- Sc4CO (space group #74): linear response in r2SCAN electron-phonon coupling λ 0.34
- Hf5N4 (space group #164): phonons alone in r2SCAN, at 300 K mean free path of electrons at 300 K in r2SCAN 4.0 nm
- Zn3ScGaO6 (space group #160), (01-12) facet: r2SCAN meta-GGA (remark: may be polar) surface energy 1.42 J/m²
- Ba2ErSbO6 (space group #225): HSE06 hybrid DFT (remark: 4f moments left out) net magnetic moment 0.00 μB per atom